First-principles data

Within DFT (r2SCAN), Ca2ZnGa2 (C2/m) is found to have a ρλ figure of merit along the worst transport axis of 22.8 ×10⁻¹⁶ Ω m².
MgCoGe2O6 (P-1, triclinic) was studied in r²SCAN+U, where its energy above the convex hull equals 8 meV per atom and its density ρ equals 4.91 g/cm3.
Cu3P11 (Cm) was studied in DFT (r2SCAN), where its shear modulus G equals 54.6 GPa, its modulus of elasticity in tension equals 131 GPa, its Poisson ratio equals 0.20, its density ρ equals 3.50 g/cm3, its inverse volume compressibility equals 72.6 GPa and its universal anisotropic index equals 0.31.
Within DFT (r2SCAN), Mo5CoRh6 (Immm) is found to have a principal component of the electric field gradient at the cobalt site of 3.43 ×10²¹ V/m², a (V_xx − V_yy)/V_zz at the Co site of 0.86, a magnitude of the Co quadrupole coupling constant of 34.8 MHz and a highest nuclear quadrupole resonance frequency of cobalt of 6.88 MHz.
barium ethanedioate (P-1, triclinic) was studied in hybrid DFT (HSE06), where its calculated minimum direct band gap equals 5.05 eV and its calculated SOC-corrected band gap equals 4.93 eV.
SnRuSe (P2_1/c, monoclinic) was studied in DFT (r2SCAN), where its Bader partial charge averaged over Sn sites equals 0.59 e, its Bader partial charge averaged over Ru sites equals -0.17 e and its Bader partial charge averaged over Se sites equals -0.42 e.
CaGdPt2 (P4/mmm, tetragonal) was studied in DFT (r2SCAN), where its magnitude of m_s(Gd) with SOC equals 7.02 μB.
Within r²SCAN+rVV10, Dy4BIBr4 (C2/m, monoclinic) is found to have a principal component of the electric field gradient at the boron site of -0.11 ×10²¹ V/m², a (V_xx − V_yy)/V_zz at the B site of 0.95, a magnitude of the B quadrupole coupling constant of 0.111 MHz, a highest nuclear quadrupole resonance frequency of boron of 0.064 MHz, a principal component of the electric field gradient at the iodine site of -18.2 ×10²¹ V/m² and a (V_xx − V_yy)/V_zz at the I site of 0.75.
AmClF2 (Cmcm) was studied in DFT (r2SCAN), where its magnitude of m_s(Am) with SOC equals 5.34 μB and its net μ_spin (SOC) equals 5.85 μB per formula unit.
Within DFT (r2SCAN), LiTlHgF6 (P-31c, trigonal) is found to have a hole eff. mass (ab plane) of 2.7 m₀ and a m*_h,∥c of 2.0 m₀.
Within r²SCAN+rVV10, BaSr2Al2Sb4 (C2/m, monoclinic) is found to have an elastic stiffness constant C44 of 13.4 GPa, an elastic stiffness constant C55 of 16.6 GPa, an elastic stiffness constant C66 of 18.8 GPa, an elastic stiffness constant C15 of 4.2 GPa, an elastic stiffness constant C25 of -1.2 GPa and an elastic stiffness constant C35 of 2.9 GPa.
Ti2PtAl3 (Cmmm, orthorhombic) was studied in DFT (r2SCAN), where its shear modulus G equals 83.1 GPa, its modulus of elasticity in tension equals 209 GPa, its Poisson ratio equals 0.26, its density ρ equals 6.69 g/cm3, its inverse volume compressibility equals 144 GPa and its universal anisotropic index equals 0.69.